tetragonal Ir2CrAl (I4/mmm) was studied in DFT (r2SCAN), where its magnetic moment per atom equals 0.00 μB/atom.
Within DFT (r2SCAN), Y2Pd5Ga4 (Fmmm) is found to have a mean atomic volume of 18.4 Å^3/atom.